DFT results

When the recoil ejection of H from the surface of clean Si(100)-p(2×2) (buckled dimers) + 5.1 HBr/nm² (1.18 nm² slab at 0 K, H launched at 3.932 eV along the outward normal from 1.07 Å below the top atom, 1 bond to substrate Si, single run) is calculated with r²SCAN molecular dynamics, the site-projected magnetic moment of the H (atomic spheres) at 2.04 fs is 0.00 Bohr magnetons, the site-projected magnetic moment of the H (atomic spheres) at 4.53 fs is 0.00 Bohr magnetons, the site-projected magnetic moment of the H (atomic spheres) at 8.01 fs is 0.29 Bohr magnetons, the site-projected magnetic moment of the H (atomic spheres) at 14.46 fs is 0.34 Bohr magnetons, the site-projected magnetic moment of the H (atomic spheres) at 54.9 fs is 0.33 Bohr magnetons and the site-projected magnetic moment of the H (atomic spheres) at 72.96 fs is 0.34 Bohr magnetons.

We ran r²SCAN molecular dynamics on the recoil ejection of H from the surface of α-cristobalite SiO₂(101) bearing 4.9 F per nm², subsequently dosed with 0.6 HF per nm² (outermost H atom with 1 H-O bond to the surface, 6.58 eV recoil along the outward surface normal, 1.63 nm² cell, 0 K, single trajectory) and found that its site-projected magnetic moment of the H (atomic spheres) at 1.6 fs is 0.00 Bohr magnetons, its site-projected magnetic moment of the H (atomic spheres) at 3.65 fs is 0.00 Bohr magnetons, its site-projected magnetic moment of the H (atomic spheres) at 6.97 fs is 0.31 Bohr magnetons, its site-projected magnetic moment of the H (atomic spheres) at 11.71 fs is 0.36 Bohr magnetons and its site-projected magnetic moment of the H (atomic spheres) at 17.71 fs is 0.38 Bohr magnetons.